Calculated properties

Compound & Space group & Functional & Result \\
\hline
LaScNi10 & Pmmm & DFT-r2SCAN & nickel 3d occupation number per atom 8.8; DOS-weighted average of E − E_F over occupied Ni 3d states -1.99 eV \\
Ni2 O6 Te1 Zn1 & Pnnm & r²SCAN+U & tellurium 5p occupation number per atom 1.2; normalized first moment of the occupied Te 5p projected density of states about the VBM -5.88 eV; oxygen 2p occupation number per atom 5.2; normalized first moment of the occupied O 2p projected density of states about the VBM -3.16 eV \\